{"compound": "orthorhombic Ba1 Cu1 Se3 Ti1", "space_group": "Cmcm, no. 63", "method": "r2SCAN shifted to the HSE06 gap", "refractive index for 589 nm light polarised parallel to the a-axis": 3.64, "refractive index at 589 nm for light polarized along b": 2.81, "nc(589 nm)": 3.34}
{"compound": "triclinic Cl8 Hg2 Tc1 Tl1", "space_group": "P-1, no. 2", "method": "r2SCAN+rVV10 shifted to the HSE06 gap", "index of refraction at 50° to the b-axis for a wavelength of 589 nm": 2.86, "RI at 589 nm (vibration direction 23° from a)": 2.08, "refractive index at 589 nm nearly normal to the ab plane": 2.41}
{"compound": "AgCu(SO4)2", "space_group": "R-3", "method": "r2SCAN shifted to the HSE06 gap", "ordinary refractive index at 589 nm": 2.06, "nc(589 nm)": 1.65}
{"compound": "rhombohedral Mn2 O6 Sn1 Zn1", "space_group": "R3, no. 146", "method": "r2SCAN+U shifted to the HSE06 gap", "ordinary refractive index at 589 nm": 2.84, "nc(589 nm)": 3.59}
{"compound": "RbHoMgBr6", "space_group": "P-31c", "method": "r2SCAN+rVV10 shifted to the HSE06 gap", "ordinary refractive index at 589 nm": 1.77, "nc(589 nm)": 1.76}
{"compound": "triclinic C₁₆H₁₂MnN₂O₄", "space_group": "P-1, no. 2", "method": "r2SCAN+rVV10 shifted to the HSE06 gap", "index of refraction at 43° to the b-axis for a wavelength of 589 nm": 1.62, "RI at 589 nm (vibration direction 25° from a)": 1.91, "589 nm refractive index for polarization 16° off the c-axis": 2.20}
{"compound": "monoclinic Al5 Cu1 Te8", "space_group": "C2, no. 5", "method": "r2SCAN+rVV10 shifted to the HSE06 gap", "nc(589 nm)": 3.06, "refractive index for 589 nm light polarised parallel to the a-axis": 3.09, "refractive index at 589 nm for light polarized along b": 3.11}
{"compound": "hexagonal trisodium arsenide", "space_group": "P6₃/mmc, no. 194", "method": "r2SCAN shifted to the HSE06 gap", "ordinary refractive index at 589 nm": 3.01, "nc(589 nm)": 3.20}
{"compound": "Bi6SnSe10", "space_group": "R-3m", "method": "r2SCAN+rVV10 shifted to the HSE06 gap", "ordinary refractive index at 589 nm": 5.87, "nc(589 nm)": 4.99}
{"compound": "orthorhombic Br3 I1 Pb1 Sn1", "space_group": "Cmcm, no. 63", "method": "r2SCAN+rVV10 shifted to the HSE06 gap", "refractive index for 589 nm light polarised parallel to the a-axis": 2.50, "refractive index at 589 nm for light polarized along b": 2.41, "nc(589 nm)": 2.48}
{"compound": "K3Al(PO4)2", "space_group": "C2/m", "method": "r2SCAN shifted to the HSE06 gap", "589 nm refractive index for polarization 21° off the c-axis": 1.60, "refractive index at 589 nm for light polarized along b": 1.61, "RI at 589 nm (vibration direction 22° from a)": 1.62}
{"compound": "tetragonal Nd1 Rb1 Se4", "space_group": "P4/nbm, no. 125", "method": "r2SCAN+rVV10 shifted to the HSE06 gap", "ordinary refractive index at 589 nm": 3.05, "nc(589 nm)": 2.37}